Computed values

Formula, Space group, System, Method, Electron effective mass [m_e]
Al3B5N8, Pmm2, at 6 GPa, rev-vdW-DF2, 0.65
ordered Sn₀.₂₅Si₀.₇₅O₂, R3m, -, DFT-LDA, 0.77
GaIn₃Se₃S, P3m1, -, vdW-DF-cx, 0.07
SnGeSi₂O₈, C2, +2.4% biaxial strain parallel to (100), DFT (PBE), 0.66